Compound & Symmetry & System & Method & Result \\
\hline
AgAuNiSb & #156 & - & PBEsol & ρ_calc 11.54 g/cm3; mean nearest-neighbor separation 2.634 Å; unit cell dimension a 3.068 Å; average distance from the Sb site to its 3 nearest neighbors 2.527 Å \\
AuI & #63 & - & r²SCAN+D3(BJ) & Hill-averaged shear modulus GH 7.61 GPa; isotropic Young's modulus in the Voigt–Reuss–Hill (VRH) scheme 19.36 GPa; ν_VRH 0.272 \\
MgPb4SSe4 & I4/m & at 3 GPa & AM05 & effective mass of electrons 0.20 m₀ \\
Cu3AsS3Se & #8 & biaxially strained by -2.25% in the (010) plane & r²SCAN & unit cell dimension a 7.401 Å; cell length b 7.658 Å; unit-cell parameter c 6.358 Å; ρ_calc 4.972 g/cm3; mean nearest-neighbor separation 2.259 Å; shortest S–neighbor distance in the first coordination shell 2.240 Å \\